Calculations on the orthorhombic Sr2RhO5 (001) surface (space group P212121) with DFT (r2SCAN) yield an E_surf of 0.6 J m-2. With DFT (r2SCAN), we obtain for the rhombohedral strontium orthovanadate (10-11) surface (space group R-3m) (another cut of the same face) an E_surf of 1.1 J m-2. With DFT (r2SCAN), we obtain for the orthorhombic BaCu3O4 (131) surface (space group Cmmm) an E_surf of 0.8 J m-2. Calculations on the monoclinic manganese(II) thiocyanate (111) surface (space group C2/m) with r2SCAN+rVV10 yield an E_surf of 0.2 J m-2. Calculations on the monoclinic BiCr2O5 (11-1) surface (space group P21/c) with DFT (r2SCAN) yield an E_surf of 1.1 J m-2. Calculations on the tetragonal Nb4MoAs4 (110) surface (space group I4/m) with DFT (PBEsol) yield an E_surf of 1.0 J m-2. With DFT (r2SCAN), we obtain for the cubic Be2O(NO3)2 (111) surface (space group Pa-3) an E_surf of 0.2 J m-2. Calculations on the rhombohedral Pd3S2 (10-11) surface (space group R32) with DFT (r2SCAN) yield an E_surf of 0.6 J m-2. With DFT (r2SCAN), we obtain for the orthorhombic Nb2WCoB3 (023) surface (space group Cmcm) an E_surf of 3.5 J m-2. Calculations on the cubic bismuth iridate (331) surface (space group Fd-3m) with DFT (r2SCAN) yield an E_surf of 1.2 J m-2. Calculations on the (021) surface of CsFeSe2 (space group C2/c) with DFT (r2SCAN) yield an E_surf of 0.3 J m-2. With DFT (r2SCAN), we obtain for the monoclinic NaCaY2Mn2Zr2O12 (221) surface (space group Cc) (remark: may be polar) an E_surf of 1.3 J m-2. Calculations on the rhombohedral NaAlGe2Se2 (0001) surface (space group R3m) with r2SCAN+rVV10 yield an E_surf of 0.2 J m-2. With r2SCAN+rVV10, we obtain for the tetragonal Sc4As3 (112) surface (space group I4/mmm) an E_surf of 1.0 J m-2. With DFT (r2SCAN), we obtain for the trigonal Zn5MnO5(OH)6F (10-10) surface (space group P3m1) (nonmagnetic calculation) an E_surf of 0.4 J m-2. Calculations on the orthorhombic Cu3Sn (130) surface (space group Cmcm) with DFT (r2SCAN) yield an E_surf of 1.0 J m-2. With DFT (r2SCAN), we obtain for the Heusler Co2FeIn (311) surface (space group Fm-3m) an E_surf of 1.7 J m-2. With DFT (r2SCAN), we obtain for the cubic Fe4Rh3Pd (321) surface (space group Im-3m) an E_surf of 2.1 J m-2. With DFT (PBEsol), we obtain for the (01-11) surface of Cr2Ru3Al (space group P-3m1) an E_surf of 2.9 J m-2. With DFT (r2SCAN), we obtain for the (211) surface of MnFe8 (space group I4/mmm) an E_surf of 2.5 J m-2. Calculations on the monoclinic Fr3NaPt2BiSb3 (100) surface (space group Pm) with r2SCAN+rVV10 (remark: may be polar) yield an E_surf of 0.3 J m-2. With DFT (PBEsol), we obtain for the (012) surface of CaNbO3 (space group Pnma) an E_surf of 1.3 J m-2. Calculations on the monoclinic Y5Ni2 (11-1) surface (space group C2/c) (nonmagnetic calculation) with DFT (r2SCAN) yield an E_surf of 1.1 J m-2. With DFT (r2SCAN), we obtain for the orthorhombic Ti2BC (111) surface (space group Cmcm) an E_surf of 2.2 J m-2. Calculations on the cubic Rb3AgO (111) surface (space group Pm-3m) with DFT (r2SCAN) (remark: perhaps lowered by a distortion) yield an E_surf of 0.2 J m-2. With DFT (r2SCAN), we obtain for the tetragonal ordered Ta0.5Nb0.5O2 (100) surface (space group I41md) an E_surf of 1.1 J m-2. With r2SCAN+U, we obtain for the (100) surface of Ti2TaO6 (space group C2/m) an E_surf of 1.3 J m-2. Calculations on the (010) surface of ErCoO3 (space group Pnma) (no spin) with r2SCAN+rVV10 yield an E_surf of 2.2 J m-2. With DFT (r2SCAN), we obtain for the tetragonal YFeC (103) surface (space group P42/mmc) an E_surf of 1.7 J m-2. Calculations on the triclinic BaLa3Y2ScHfO12 (11-1) surface (space group P1) with DFT (r2SCAN) yield an E_surf of 1.3 J m-2. Calculations on the tetragonal V4MnFe3 (110) surface (space group P4/mmm) with DFT (r2SCAN) yield an E_surf of 2.6 J m-2. With DFT (r2SCAN), we obtain for the cubic TiVN2 (210) surface (space group Fd-3m) an E_surf of 2.0 J m-2.